DFT results

- Ge(111) with one Br on each top Ge atom, etch step (*Ge)2GeBr2 + HCl(g) → (*Ge)GeBr2Cl + *GeH (HCl breaking the Ge-Ge back bond; once the site has reacted with 1 Br2), lateral cell area of 1.25 nm²: r2SCAN+rVV10 (remark: an adsorbed atom starts beneath the surface; includes the strain of a crowded layer; other bonds change too; the saddle covers only a later part of the step) germanium-chlorine distance in the transition-state geometry, for the bond that forms 2.48 Å, germanium-hydrogen distance in the transition-state geometry, for the bond that forms 1.69 Å, Cl-H separation at the saddle point (bond broken in the reaction) 1.77 Å, Ge···Ge separation in the transition state, a bond that is broken 5.70 Å, lower bound on the imaginary frequency of the transition state 332 cm⁻¹
- Si0.5Ge0.5(100)-(2×1), with one H on each dimer atom, etch step (*Ge)2(*SiH)Ge• + CCl4(g) → (*Ge)2(*SiH)GeCl + CCl3(g) (the dangling bond taking Cl from CCl4), 1.22 nm² cell: r2SCAN+rVV10 (remark: one random arrangement of the alloy) Ge-Cl distance at the transition state (a bond that the reaction forms) 2.74 Å, scissile Cl–C bond length in the transition structure 1.91 Å